Computed values

When a C atom (in C12H33N4Zr; bonded to 3 H and N; one of 4 alike) of reacted Zr(NEtMe)4 (turned into C12H33N4Zr (with H from the slab, on O)) on silanol-terminated α-quartz SiO2(0001) slab (geminal SiOH: 9.7 nm⁻²) (surface coverage 0.70 nm⁻²) is calculated with r²SCAN ΔSCF on r²SCAN+rVV10 geometries (remark: not checked against measurements; other products may be lower), the C 1s core-level binding-energy shift relative to C bonded to 3 H and N in gaseous Zr(NEtMe)4, averaged over 4 such atoms is -0.10 eV, the initial-state part of the C 1s shift (relative to C bonded to 3 H and N in gaseous Zr(NEtMe)4, a mean over 4 such atoms) is 0.48 eV and the final-state (screening) part of the C 1s shift (relative to C bonded to 3 H and N in gaseous Zr(NEtMe)4, a mean over 4 such atoms) is -0.58 eV. When a C atom (bonded to 2 O) of intact adsorbed CO2 on fluorinated (001)-oriented m-HfO2 slab with 7.6 bridge-bonded F atoms per nm² (surface coverage 0.95 nm⁻²) is calculated with PBEsol ΔSCF on r²SCAN+rVV10 geometries (remark: not checked against measurements; one of several forms of this termination; the surface is metastable, as it has a lower form; less sure, as electrons probably drifted into a level that the hole pulls down), the C 1s binding energy shift relative to C bonded to 2 O in gas-phase CO2 is -0.55 eV.